DFT results

With r2SCAN meta-GGA, we obtain for the Si adatom on Ir/Si-terminated MnP-type IrSi(010) (ideal cut) (remark: this method missed its lab check on pure metals' adatoms; the perfect crystal would probably distort at 0 K; this ideal face wouldn't be stable in equilibrium; the crystal distorts easily, so it may depend on the cell; may not be converged with the cell's size) a Q$_∥$ (E$_f$ + E$_m$) for diffusion parallel to [100], stoichiometric crystal at 300 °C of 1.58 eV and an E$_a$ of diffusion ⊥ [100], formation energy included, stoichiometric crystal at 300 °C of 1.87 eV.
With r2SCAN meta-GGA, we obtain for Ni-Si divacancy in NiSi2 in Fm-3m (remark: this method missed its lab check on diffusion in compounds; which defect holds an off-stoichiometry is unsure) an E$_a$ of diffusion including the defect formation energy, stoichiometric compound at 300 °C of 2.92 eV.